Q: What does MACE-MPA-0 (machine-learned potential) give for a neutral Pd vacancy (4-fold site) in Pd2P [P31m] (27-atom cell, P-rich)?
A: The defect formation energy is 0.11 eV.